Computed values

Within PET-MAD-S 1.6 (machine-learned potential), a neutral O interstitial in RuO2 (space group P42/mnm) (24-atom cell, Ru-rich) is found to have a defect formation energy of 5.07 eV.
Within PBEsol, Ba1 F1 N1 Sr1(11-20) surface (space group R3m, no. 160) (slab thickness = 7.7 Å) is found to have a surface energy σ of 0.66 J m-2.
Within PBEsol, Al3 B1 P4 (space group P-43m, no. 215) is found to have a bulk elastic modulus of 100 GPa.
C4 Ge1 Si5 (space group Cm, no. 8) was studied in vdW-DF2, where its density of states within about 0.4 eV of the Fermi energy equals 0.092 states/eV per atom.
Ge2 Sb1 V1(11-20) surface (space group R3m, no. 160) (slab thickness = 3.6 Å) was studied in PET-MAD-S 1.6 (machine-learned potential), where its surface energy σ equals 0.75 J m-2.
When Ge3N4 (phase not stated) is measured, the formation enthalpy is -65.3 kJ/mol (298 K). beta-germanium(IV) nitride (space group P6_3/m, no. 176) was studied in LDA (remark: doubtful: it includes the strain energy of another functional's geometry), where its E_form equals -0.31 eV/atom.
epsilon-FeSi-type nickel monosilicide(001) surface (slab thickness = 6.8 Å) was studied in PBE, where its density of states within about 0.2 eV of the Fermi energy equals 0.387 states/eV per atom.
Within PBEsol, a neutral O vacancy (next to 1 Ge, 1 Si and 1 Sn) in Si2SnGeO8 (space group Cmm2) (24-atom cell, from the pure elements) is found to have a defect formation energy of 4.52 eV.
Within RPBE, Cd1 Mg1 O2 (space group P-4m2, no. 115) is found to have an ω_max(Γ) of the simulation cell of 486.7 1/cm and a mixing energy relative to CdO and MgO in the F-43m structure of -14.48 meV/atom.
Within PBE, the (10-10) surface plane of MgSiP2 (magnesium silicon phosphide) (space group R-3m, no. 166) (slab thickness = 5.1 Å) is found to have a work function φ of 4.72 eV.
Ir1 Li1(11-20) surface (space group P-6m2, no. 187) (slab thickness = 5.3 Å) was studied in LDA, where its surface energy σ equals 2.59 J m-2.
Neutral V_P in Pd3P2S8 (palladium thiophosphate) (space group P-3m1, no. 164) (supercell size: 26 atoms, reference: pure elements) was studied in PBE+D3(BJ), where its defect formation energy equals 2.65 eV.
Bi1 Sb3 Te6 (space group Pm, no. 6) was studied in PBE+D3(BJ), where its E_form equals -0.15 eV/atom.
Within PBE, As1 P1 Ru2 (space group Pmc2_1, no. 26) is found to have an E_form of -0.39 eV/atom.
C_Si in c-silicon (dopant: C, 6.25%) was studied in PBE, where its a-axis length equals 5.339 Å, its mean distance between the dopant and its 4 nearest neighbours equals 2.077 Å and its volume change per atom equals -6.958 %.
Within PBEsol, the (100) surface of ScInN2 (space group C2/m) (20.6 Å film) is found to have an electron affinity χ of 2.67 eV.
Within PBE+D4, neutral V_Cl in BiTeCl (bismuth telluride chloride) (space group P6_3mc, no. 186) (+1.6% biaxial epitaxial strain on (0001) (ordered-phase indexing), 24-atom simulation cell) (remark: doubtful: the moment doesn't fit the electron count, so bands are partly filled on this k-mesh) is found to have a total spin moment ms of the cell of 0.527 Bohr magnetons and a maximum site-projected spin moment of 0.219 Bohr magnetons.
Within PW91, As1 Nb1 P1 Ta1(010) surface (space group Imm2, no. 44) (slab thickness = 6.9 Å) is found to have a work function φ of 4.76 eV.
Au2 Mn1(001) surface (space group I4/mmm, no. 139) (slab thickness = 13.0 Å) was studied in PBEsol, where its net magnetization equals 1.38 μB/atom.
Within HSE06@PBE, C_N in SD-Li2PNO2 (dopant: C, 25%) is found to have a computed maximum bandgap in the neighbourhood of the Fermi energy of 4.036 eV, a computed highest occupied to lowest unoccupied eigenvalue gap of 2.614 eV, a total spin moment ms of the cell of 1 Bohr magnetons and a maximum site-projected spin moment of 0.230 Bohr magnetons.
B2 Ga1 P3 (space group Cmc2_1, no. 36) was studied in PBE, where its Hill-averaged shear modulus GH equals 99.63 GPa, its modulus of elasticity (Hill average) equals 234.9 GPa, its Poisson's ratio (Voigt–Reuss–Hill average) equals 0.179 and its estimated Vickers hardness (empirical correlation) equals 15.04 GPa.
Within LAK, a sheet of AlBN2 (remark: doubtful: it includes the strain energy of another functional's geometry) is found to have a mixing enthalpy ΔH_mix with respect to BN and AlN in the same 2D structure of 302.8 meV/atom.
Within PBEsol, the (10-10) surface of C14 Mg2Y (space group P63/mmc) (10.4 Å film) is found to have a work function φ of 3.42 eV.
Within PBE, Au3 Bi1(100) surface (space group Pmmn, no. 59) (slab thickness = 7.0 Å) is found to have an average nearest-neighbor distance of 2.832 Å, a distance between the top and bottom atomic planes of the slab of 5.121 Å and a shortest nearest-neighbor distance of 2.748 Å.
Within PBEsol, neutral V_I in a sheet of I2 Li4 O1 (supercell size: 28 atoms) (remark: doubtful) is found to have an electron affinity χ of 2.62 eV.
Within rev-vdW-DF2, neutral Nb_W (site 1 of 2) in Mo1 Nb1 S8 W2 (space group Pmm2, no. 25) (supercell size: 24 atoms) is found to have a density of states within about 0.4 eV of the Fermi energy of 0.288 states/eV per atom.
The (11-20) surface of HfMoN2 (space group P-6m2) (4.4 Å film) was studied in LDA, where its electron affinity χ equals 3.41 eV.
Cs2 Pt3 S2 Se2(110) surface (space group Fmm2, no. 42) (slab thickness = 11.2 Å) was studied in MACE-MPA-0+D3(BJ) (machine-learned potential), where its surface energy σ equals 0.95 J m-2.
As2 B3 Sb1(010) surface (space group Imm2, no. 44) (slab thickness = 5.2 Å) was studied in r2SCAN, where its surface energy σ equals 1.58 J m-2.
Ge1 Sb2 Se4 (space group R3m, no. 160) was studied in r2SCAN, where its harmonic average of the effective mass of holes over crystal directions equals 0.153 m₀.
A neutral Sb-on-Ga antisite in GaAlPSb (space group Pmm2) (32-atom cell, from the pure elements) was studied in PBE (remark: doubtful: it includes the strain energy of another functional's geometry), where its defect formation energy equals 1.90 eV.
Within MS2, Al1 Re3 (space group Fm-3m, no. 225) is found to have an E_form of 0.02 eV/atom.